Simulation summary

rhombohedral AuBi2Pd3Sb6 (R-3), Bi-site Sn, 1 in 8 by DFT (r2SCAN) -> substitution energy -0.10 eV
W3CoB3 (Cmcm), Mo substituting for W (15-fold site), 1 in 18 by DFT (LDA) (remark: doubtful: it includes the strain energy of another functional's geometry) -> substitution energy -0.17 eV
trigonal AlAsIn5N5 (P3m1), Al-site Ge, 1 in 4 by PBEsol+D3(BJ) (remark: doubtful: it includes the strain energy of another functional's geometry) -> substitution energy 2.81 eV
triclinic As2GaIn2Sb (P1), Ga-site Sn (next to 3 As and 1 Sb), 1 in 6 by DFT (PBEsol) -> substitution energy 0.68 eV
α-AgGaO2 (R-3m), Sb substituting for Ga, 1 in 7 by vdW-DF-cx (remark: doubtful: it includes the strain energy of another functional's geometry) -> substitution energy 3.59 eV
tetragonal Cu6NiZn (P4/mmm), Cu-site Ag (site 1 of 2), 1 in 24 by PET-MAD-S 1.6 (machine-learned potential) -> substitution energy 0.55 eV
rhombohedral AlO6Sc2V (R3), vanadium-site Mn, 1 in 4 by DFT (PBEsol) -> substitution energy 1.66 eV
monoclinic NiSi4Ti2Zr (Pm), Zr-site Hf, 1 in 4 by hybrid DFT (HSE06) (remark: doubtful: it includes the strain energy of another functional's geometry) -> substitution energy 0.28 eV
tetragonal Ag2InY5 (I4/mcm), In-site Hg, 1 in 4 by hybrid DFT (HSE06) -> substitution energy 0.28 eV
tetragonal Al2NiRu2Ti (P4mm), Al-site Sn (next to 5 Al, 4 Ni, 4 Ru and 1 Ti), 1 in 8 by DFT (PBEsol) -> substitution energy 1.01 eV
cubic AgCaCu4 (F-43m), Ca-site Hf, 1 in 4 by r2SCAN+SOC -> substitution energy -0.06 eV
trigonal Al2C2HfTi3 (P3m1), Ti-site Zr (site 3 of 3), 1 in 12 by MACE-MPA-0 (machine-learned potential) -> substitution energy 0.22 eV